Ti6Sb2N [P-3m1, No. 164]
functional: r²SCAN
magnetisation: 0.025 T
spin polarisation at Fermi level: -6 %

CoIn [P6/mmm]
functional: r²SCAN
magnetisation: 0.52 T
spin polarisation at Fermi level: -54 %

Hf2NiAl3 [P63/mmc]
functional: r²SCAN
magnetisation: 0.16 T
spin polarisation at Fermi level: -24 %

thallium silver iridium fluoride TlAgIrF6 [C2, No. 5]
functional: r²SCAN
magnetisation: 0.070 T

C22H22CoN4O6 [P-1, No. 2]
functional: r²SCAN+rVV10
magnetisation: 0.065 T

Ti-Rh-Ga compound Ti2RhGa [P4/mmm, No. 123]
functional: r²SCAN
magnetisation: 0.27 T
spin polarisation at Fermi level: 13 %

FeRuPtGa [F-43m]
functional: r²SCAN
magnetisation: 0.95 T
spin polarisation at Fermi level: -31 %

yttrium copper germanide Y8CuGe5 [I-4, No. 82]
functional: r²SCAN
magnetisation: 0.029 T
spin polarisation at Fermi level: 18 %

rubidium copper magnesium fluoride Rb2Cu3MgF12 [R-3m, No. 166]
functional: r²SCAN
magnetisation: 0.070 T
spin polarisation at Fermi level: 50 %

sodium lithium ruthenium fluoride Na2LiRuF6 [P21/c, No. 14]
functional: r²SCAN
magnetisation: 0.10 T

ZnTiSn(PO4)3 [R3c]
functional: r²SCAN+U
magnetisation: 0.052 T

RbLiUSe3 [P21/m]
functional: r²SCAN+rVV10
magnetisation: 0.13 T
spin polarisation at Fermi level: 100 %

Ba-Pt-Bi compound Ba12Pt2Bi5 [C2/m, No. 12]
functional: r²SCAN+rVV10
magnetisation: 0.012 T
spin polarisation at Fermi level: -18 %

lanthanum iridium antimonide La3IrSb [Pnma, No. 62]
functional: r²SCAN+rVV10
magnetisation: 0.032 T
spin polarisation at Fermi level: 17 %

iron cobalt indium carbide FeCo2InC [P4/mmm, No. 123]
functional: r²SCAN
magnetisation: 0.84 T
spin polarisation at Fermi level: -36 %

Ni-Ir-Zn-Ga compound NiIrZnGa [F-43m, No. 216]
functional: r²SCAN
magnetisation: 0.029 T
spin polarisation at Fermi level: 6 %

manganese vanadium oxide MnVO3 [Cmcm, No. 63]
functional: r²SCAN+U
magnetisation: 0.94 T

cadmium platinum plutonium oxide Cd2PtPuO6 [C2/m, No. 12]
functional: r²SCAN+U
magnetisation: 0.16 T
spin polarisation at Fermi level: 100 %

Fe-Pd-Pt compound Fe4Pd5Pt4 [I4/m, No. 87]
functional: r²SCAN
magnetisation: 1.04 T
spin polarisation at Fermi level: -61 %

copper gallium chromium oxide CuGaCrO4 [P4122, No. 91]
functional: r²SCAN+U
magnetisation: 0.33 T

Fe-Co compound Fe5Co [C2/m, No. 12]
functional: r²SCAN
magnetisation: 2.53 T
spin polarisation at Fermi level: -51 %

La-Pd-Zn compound La6PdZn2 [P-62m, No. 189]
functional: r²SCAN
magnetisation: 0.005 T
spin polarisation at Fermi level: -1 %

lead chromium selenide PbCr4Se8 [R-3m, No. 166]
functional: r²SCAN+rVV10
magnetisation: 0.39 T
spin polarisation at Fermi level: 67 %

potassium scandium uranium selenide K3Sc3USe8 [R-3m, No. 166]
functional: r²SCAN+rVV10
magnetisation: 0.056 T